Calculated properties

At the PBEsol ΔSCF on r²SCAN+rVV10 geometries level, a C atom (in C3H9Si; bonded to 3 H and Si; one of 3 alike) of the adsorbed product of the step O-H* + SiMe3Cl → O-SiMe3* + HCl on low-cristobalite SiO2 (101) facet terminated by single silanols at 4.9/nm² (coverage 0.61 per nm²) (remark: its lab check passed, but had no case like this; the product may have lower forms) shows a core-level C 1s binding energy (from the vacuum level of the adsorbate-free surface, calibrated to one measured line) of 289.60 eV.